Computed values

Within HSE06 on r2SCAN geometries, a Zn atom (neighbours O at 1.86, 1.90 and 2.11 Å; nearest metal Ga at 2.75 Å; 2.11 Å from the defect) at an O vacancy (charge +1; the missing O was bonded to 2 Ga and 1 Zn; nearest metals Ga at 1.8 Å, Ga at 1.8 Å, Zn at 2.1 Å, Zn at 2.9 Å and Zn at 3.6 Å) in a-InGaZnO4 at a low density of 5.24 g/cm³ (remark: a learned potential made the glass; the structure isn't a minimum in HSE06; this form is never the stable one in HSE06) is found to have a net s spin on the atom (in its PAW sphere) of 0.007 electrons, a net p spin on the atom (in its PAW sphere) of 0.026 electrons and a net d spin on the atom (in its PAW sphere) of 0.022 electrons.